Calculated properties

According to DD-PBE0 on HSE06 geometries, C on Si's site next to Zn on Si's site in diamond cubic Si in Fd-3m (charge 0, spin 1, about C3v symmetry, nucleus: Si with 4 Si at 2.36 Å, 5.95 Å from the atom with the most spin, mean of 6 alike) has a net spin on the atom (in its Voronoi cell) of 0.016 electrons.
At the HSE06 hybrid DFT level, a chlorine–vacancy defect pair (Cl<sub>C</sub>–v<sub>Si</sub>) in 4H-SiC (4H polytype, charge +1, spin 1, on the hexagonal site of Si and the quasi-cubic site of C, about Cs symmetry, nucleus: Si with 4 C at 1.83 to 1.91 Å, 1.83 Å from the atom with the most spin, mean of 2 alike) shows a net spin on the atom (in its Voronoi cell) of 0.001 electrons, a net s spin on the atom (in its PAW sphere) of -0.003 electrons, a net p spin on the atom (in its PAW sphere) of -0.007 electrons and a net d spin on the atom (in its PAW sphere) of 0.007 electrons.